Calculated properties

Compound, Space group, Theory, CIE L*, Color coordinate a*, CIELAB b*, C* (CIELAB color)
GaIr₂LaSi, I4mm, r2SCAN, 73, 2, 4, 4